DFT results

Crystal, Space group, Theory, Result
Fe3Ir5, Cmmm, r²SCAN, average Bader volume of Fe 9.3 Å³; average Bader volume of Ir 16.1 Å³
Cl4 K1 V1, I4_1/amd, r²SCAN+U+rVV10 shifted to the HSE06 gap, long-wavelength index of refraction 1.63; optical dielectric constant 2.66; index of refraction n for 589 nm light 1.66; static electronic birefringence 0.035; optical birefringence at 589 nm 0.040; Abbe number (ν_d) 25
Ni15 Y2 Zn2, R-3m, r²SCAN, shear modulus 76.6 GPa; elastic modulus (E) 199 GPa; Poisson ratio (ν) 0.30; crystal density 8.33 g/cm^3; bulk modulus B 168 GPa; universal anisotropy factor A_U 0.14
F5 Li1 Rb1 Tl1, C2/c, HSE, calculated minimum direct band gap 5.20 eV; calculated E_g^SOC 5.18 eV; calculated minimum direct band gap with spin-orbit coupling 5.18 eV
Co1 Mn1 Si2 Zr1, I-4m2, r²SCAN, Curie point 763 K; magnetic transition temperature from mean-field theory (MFT) 1340 K; Curie-Weiss temperature θ_CW 400 K; magnon bandwidth 1120 meV
Nb6NiRu, I4/mmm, r²SCAN, hyperbolic spectral bandwidth Δ(ħω) 0.00 eV; mean imaginary part of the interband dielectric function from 800 to 2500 nm 73
Bi4 Cl2 Ru1, I4/m, r²SCAN+rVV10, effective mass of electrons 0.78 m_e
Li6LaPd2, P4/mmm, r²SCAN, mean Bader charge on lithium atoms 0.83 e; mean Bader charge on lanthanum atoms 1.49 e; mean Bader charge on palladium atoms -2.06 e